DFT results

At the HSE level, interstitial O in amorphous In-Ga-Zn-O with an In:Ga:Zn atomic ratio of 5:1:6 (at a site where it rests at charge 0 as a peroxide ion, with O bonded to Zn at 2.05 Å, Zn at 2.16 Å, In at 2.22 Å, and O bonded to Zn at 1.94 Å, Zn at 2.24 Å, In at 2.32 Å, Zn at 2.46 Å, Fermi level at the conduction band minimum, against ½O2) (remark: a learned potential made the glass; not checked against measurements, and a related check on crystals missed; a single hole may be bound too weakly; one site in one model) shows an E_form, charge state -1 of 0.79 eV.
At the optB88-vdW//rev-vdW-DF2 level, MoCp adsorbed on Mo(321) (remark: the same calculation in rev-vdW-DF2 missed its lab check) shows a formation energy E_f with respect to solid molybdenum and gaseous CH4 and H2 of 4.00 eV.